Calculated properties

1. Ca23NiHf4O32 (No. 65): DFT-r2SCAN density 4.29 g/cm³, energy above competing phases 30 meV/atom, cohesive energy 6.08 eV/atom